Simulation summary

At the MACE-MPA-0 (machine-learned potential) level, Y2AuO2 (space group I4/mmm) shows a bulk modulus of 76 GPa.
At the r²SCAN level, HfCuGa (space group P-6m2) (on the lattice of HfAuGa) shows an average DOS within approximately ±0.4 eV of the Fermi level of 0.517 states/eV per atom and a highest zone-center phonon frequency of the computed cell of 191.2 cm⁻¹.
According to HSE, Sc3As2S (space group P-3m1) has a frequency of the lowest Γ-point optical mode (negative values denote imaginary frequencies) of 119.7 cm⁻¹.
According to TPSSh, Lu4Se5S (space group P-1) has a theoretical E_gap of 1.67 eV.
At the r²SCAN level, PbMgSnS3 (space group Imm2) shows a theoretical lowest direct bandgap of 1.173 eV.
According to HSE, Mn2NiPt9 (space group P-3m1) (remark: doubtful) has a heat of formation of -0.47 eV per atom.
According to HSE06+D3(BJ), BiSb3STe5 (space group Pm) (+1.2% strain applied along the [001] axis) has a theoretical lowest direct bandgap of 0.592 eV.
According to HSE, LaMgZn2 (space group Amm2) has a volume per atom of 24.0 Å³ per atom.